HSE06 run on stibnite Sb2S3, interstitial silicon atom, chemical potentials referenced to the elemental phases (remark: a lower state may be missing; not checked against measurements) finished: defect formation energy at mid-gap = -0.15 eV, most stable charge state with the Fermi level at midgap = 2 e, charge-state +4 formation energy (EF at the VB maximum) = -3.67 eV, charge-state +2 formation energy (EF at the VB maximum) = -1.99 eV, charge-state 0 formation energy (EF at the VB maximum) = 0.94 eV
HSE06 ΔSCF on r2SCAN+rVV10 geometries run on bare β-Si3N4(0001), C atom (bonded to 3 H and N; C-N 1.45 Å; one of 3 alike) of intact adsorbed Zr(NEtMe)4, coverage 0.67 per nm² (remark: its lab check passed, but had no case like this; the surface is metastable, as it has a lower form; partly dissociated, with a bond stretched by over 18%) finished: C 1s core-level binding energy (CLBE, from the surface's pre-adsorption vacuum level, aligned to one measured peak) = 291.21 eV
r2SCAN+rVV10//rev-vdW-DF2 run on HCOOH(a) → HCO(a) + OH(a) on Ru(0001) precovered with 5.9 × 10¹⁴ CO/cm², periodic surface cell of 1.02 square nanometres (remark: the same calculation in rev-vdW-DF2 missed its lab check on clean surfaces' barriers; any barrier to entering the layer is left out) finished: transition-state energy relative to the gas-phase reactant = -0.73 eV
harmonic transition-state theory on RPBE//rev-vdW-DF2 run on reaction Ir(hfac)(CO)2* → Ir(CF3C(O)CC(CF3)O)(CO)2* + H* on Ir(211) precovered with 1.1 hfac per nm², 1.82 nm² cell, hfac: hexafluoroacetylacetonate (remark: may be too fast, as any rise to the separated fragments isn't counted) finished: log10 of the forward rate coefficient in s⁻¹ at 200 °C = -1.5, log10 of the forward rate coefficient in s⁻¹ at 300 °C = 1.0, log10 of the forward rate coefficient in s⁻¹ at 400 °C = 2.8, log10 of the reactive uptake coefficient at 300 °C, excluding site blocking by the layer = -9.1
RPBE//rev-vdW-DF2 run on MoO2Cl2* → MoOCl2* + O* step on Si-terminated t-MoSi2(112) at a CH3 precoverage of 6.5 nm⁻², periodic surface cell of 1.24 square nanometres (remark: the layer has a lower arrangement that the search missed; the surface itself rearranges; the layer rearranges into a higher form than its reference, and a lower one may exist; may include a further rebuilding of the surface) finished: transition-state energy relative to the gas-phase reactant = 0.55 eV, transition-state energy relative to that on the clean surface, both referenced to the gas phase = 1.43 eV
RPBE run on interfacial Ge dangling bond (Si₂Ge back-bonds) at SiO2 on unstrained Si0.75Ge0.25(001), 0.9 Å into the Si0.75Ge0.25 from interface 1, total charge 0, reaction: Ge• + NH3 → Ge-NH2 + H (remark: one path at one site in one model; the bonds that change differ from those named; the released atom ends up bonded, not free; no saddle lies above both ends; not checked against measurements) finished: backward barrier = 0.00 eV
HSE06 run on ordered Ga0.25Al0.75P (P-43m, cubic), scandium on the gallium site, chemically ordered alloy finished: sole stable charge state = 0.00 e
HSE06 run on zinc blende Si0.5Ge0.5 (F-43m, cubic), niobium on the silicon site, an ordered alloy, charge 0, spin 1/2, about D2d symmetry, nucleus: Si with 4 Ge at 2.39 to 2.40 Å, 7.85 Å from the atom with the most spin, mean of 8 alike (remark: the isotropic part lacks core polarization) finished: eigenvalue of A(²⁹Si) closest to zero = -0.56 MHz, ²⁹Si A-tensor principal component of second-largest magnitude = -0.79 MHz, largest-magnitude principal component of A(²⁹Si) = -0.85 MHz
r²SCAN run on O interstitial in amorphous In-Ga-Zn-O (In:Ga:Zn = 2:1:1), where, in charge state 0, a peroxide bond joins an O lying 2.01 Å from Ga and 2.18 Å from In to an O lying 2.20, 2.21 and 2.60 Å from three In atoms (remark: a learned potential made the glass; not checked against measurements, and a related check on crystals missed; a single hole may be bound too weakly; one site in one model; includes a lasting rearrangement of the glass) finished: effective U of the defect = -0.70 eV
r²SCAN run on amorphous InGaO_x (In/Ga = 1/5), O atom (bonded to 3 Ga; 3.19 Å from the defect) at an O vacancy holding one H (charge +1; as H on metal; the missing O was bonded to 1 In and 2 Ga; nearest metals Ga at 1.6 Å, In at 2.3 Å, Ga at 2.7 Å, Ga at 2.9 Å and Ga at 3.2 Å) (remark: such values missed their lab check; a learned potential made the glass; includes a lasting rearrangement of the glass) finished: C_Q (e²qQ/h) of ¹⁷O = 4.03 MHz, asymmetry parameter η of the electric field gradient tensor = 0.25
TASK run on near-interfacial H_i defect in the a-HfO2/single-layer WSe2 heterostructure, amorphous HfO2 layer, 5.6 Å away from interface 2, bonded to 1 oxygen when the charge is +1 and to 3 hafnium when it is -1 (remark: one site in one model; the same calculation in HSE06 missed its lab check) finished: U_eff (q = 0) = -4.04 eV
PBEsol run on polar Pca2₁ Hf0.5Zr0.5O2 containing Er on 6.25% of cation sites together with compensating O-site vacancies on 1.56% of O sites, epitaxially strained to the (111) plane of the polar phase at 0% biaxial strain, in its own lowest-energy orientation, single Hf15Zr15Er2O63 SQS (remark: not checked against measurements) finished: total energy difference with respect to the Pca2_1 ferroelectric film = 0.0 meV per formula unit